Simulation summary

1. hexagonal Co2Ge (P63/mmc), at 5 GPa: PET-MAD-S 1.6 (machine-learned potential) mean atomic volume 10.9 Å3/atom
2. La7Pd3 (P63mc): PET-OMat-S (machine-learned potential) mean atomic volume 31.1 Å3/atom